Calculated properties

crystal	symmetry	system	theory	remark	log10 of the vacancy concentration per host atom required to trap 50% of the O at 100 °C	log10 of the vacancy concentration per host atom required to trap 50% of the O at 400 °C	log10 of the vacancy concentration per host atom required to trap 50% of the O at 800 °C
Ti2AlN	P63/mmc	O trapped at a vacancy of Ti	RPBE on rescaled r²SCAN geometries	not checked against measurements	-3.9	-2.4	-1.7